First-principles data

| Crystal | Space group | System | Method | Result |
|---|---|---|---|---|
| CoIrTa | No. 194 | - | DFT (PBEsol) | mean density of states in a window of roughly ±0.4 eV centred on EF 0.664 states/eV per atom; modulus of rigidity (Hill average) 134.1 GPa; Hill Young's modulus EH 350.5 GPa; elastic stiffness constant C11 512.2 GPa; elastic stiffness constant C12 253.2 GPa; elastic stiffness constant C13 157.7 GPa |
| IrRuO4 | No. 65 | - | HISS | mean density of states in a window of roughly ±0.4 eV centred on EF 0.277 states/eV per atom |
| Rh6Hf2C | No. 225 | neutral oxygen interstitial, simulation box of 36 atoms | DFT-LDA | mean density of states in a window of roughly ±0.4 eV centred on EF 0.577 states/eV per atom |
| Pt2MoSi3 | No. 26 | tungsten-for-molybdenum substitution, 1 out of 4 | DFT (PBEsol) | mean density of states in a window of roughly ±0.4 eV centred on EF 0.202 states/eV per atom |
| Al3Ag4 | No. 107 | tin-for-aluminum substitution (site 3 of 3), 1 out of 15 | DFT (PBEsol) | mean density of states in a window of roughly ±0.4 eV centred on EF 0.349 states/eV per atom |
| AlNbCN | P3m1 | Mo substituting for Nb (next to 1 C and 4 N), 1 in 12 | HSEsol | mean density of states in a window of roughly ±0.4 eV centred on EF 0.129 states/eV per atom |
| Pd7Au6Sn3 | P4/mmm | neutral Sn vacancy (next to 4 Au and 8 Pd), 32-atom cell | DFT (PBEsol) | mean density of states in a window of roughly ±0.4 eV centred on EF 0.352 states/eV per atom |
| TaNb5C3 | R3 | neutral Nb vacancy (site 3 of 3), 36-atom cell | HSE06 hybrid DFT | mean density of states in a window of roughly ±0.4 eV centred on EF 0.365 states/eV per atom |
| W5NbTa2Ge2Si14 | No. 99 | two solute atoms far from each other | HSE06 hybrid DFT | mean density of states in a window of roughly ±0.4 eV centred on EF 0.191 states/eV per atom |
| ZrNiSi | P4/nmm | Pt substituting for Ni, 1 in 8 | r²SCAN+rVV10 | mean density of states in a window of roughly ±0.4 eV centred on EF 0.551 states/eV per atom |
| MgHfPtZn | F-43m | Al substituting for Pt, 12.5% Al | rMS-RPBEl | mean density of states in a window of roughly ±0.4 eV centred on EF 0.358 states/eV per atom |
| MnHf3N | No. 63 | - | HSE06 hybrid DFT | mean density of states in a window of roughly ±0.4 eV centred on EF 0.523 states/eV per atom |
| Ca5Ge3 | No. 140 | - | r2SCAN meta-GGA | mean density of states in a window of roughly ±0.4 eV centred on EF 0.473 states/eV per atom |
| PtAg3 | P-6m2 | - | DFT (PBEsol) | mean density of states in a window of roughly ±0.4 eV centred on EF 0.333 states/eV per atom |
| Sn4Pd2La3 | No. 12 | lutetium-for-lanthanum substitution (8-fold site), 1 out of 12 | r2SCAN meta-GGA | mean density of states in a window of roughly ±0.4 eV centred on EF 0.511 states/eV per atom |
| Sn2GaY6 | No. 189 | - | HSE06 hybrid DFT | mean density of states in a window of roughly ±0.4 eV centred on EF 0.969 states/eV per atom |